alpha-quartz SiO2 [P3221], C on O's site next to Sn on Si's site, charge +1, spin 1/2, about C1 symmetry, nucleus: O with 1 Si at 1.61 Å and 1 Sn at 1.97 Å, 2.83 Å from the atom with the most spin
functional: PBEsol on HSE06 geometries
remark: this charge is never the stable one
isotropic ¹⁷O hyperfine coupling a: -11.6 MHz
axial ¹⁷O hyperfine coupling b (A∥ = a + 2b): -0.62 MHz
quadrupole coupling eQVzz/h of ¹⁷O: -3.41 MHz
net spin on the atom (in its Voronoi cell): 0.010 electrons

cubic diamond (C), complex of aluminum at a substitutional site and oxygen at a substitutional site, most stable geometry for each charge state
functional: DD-r2SCAN
transition level above valence band (0/-1): 3.18 eV
pressure coefficient of the transition level's height above the valence band (0/-1): -2 meV/GPa
pressure coefficient of the transition level's depth below the conduction band (0/-1): 8 meV/GPa

Si30C10O55H30 model of organosilicate glass (SiCOH) with a methyl-to-silicon ratio of 1:3, one N2 molecule, bottleneck geometry for a single cell: centre to nearest atom of the empty glass 2.17 Å, shortest guest–glass separation N···H 2.44 Å
functional: PBE0-D3(BJ) on r2SCAN+rVV10 geometries
remark: not checked against measurements; the glass is a bond-switching model; what the saddle joins is unconfirmed; the barrier is only a lower bound for its path
barrier to permeation (highest point of the easiest path through the glass, relative to the free gas): 0.48 eV
barrier to diffusion (highest point of the easiest path through the glass, relative to the lowest site): 0.76 eV

monoclinic P21/c HfO2 with 3.12% cation-site Ca doping and 1.56% of O sites vacant for charge compensation, lattice-matched to the polar phase's (111) plane under -1% biaxial strain, own minimum-energy orientation, cation disorder from a single Hf31CaO63 SQS
functional: r2SCAN+rVV10
remark: not checked against measurements; the monoclinic phase is strongly distorted
energy relative to the polar Pca21 film: 35.7 meV per formula unit